Simulation summary

We ran r2SCAN on tetragonal CaMg8Pd4 (space group No. 139) and found that its magnetic moment is 0.00 Bohr magnetons per atom.
When orthorhombic Ac3Mg2Zn9 (space group No. 71) is calculated with r2SCAN+rVV10, the magnetic moment is 0.00 Bohr magnetons per atom.